DFT results

With DFT (LDA), we obtain for ordered K0.5Li0.5TaO3 (R3) (remark: doubtful: the cell and its end members may not have kept one structure) an energy of mixing ΔE_mix (reference states: LiTaO3 and KTaO3, both in space group R3c) of 62.57 meV atom⁻¹.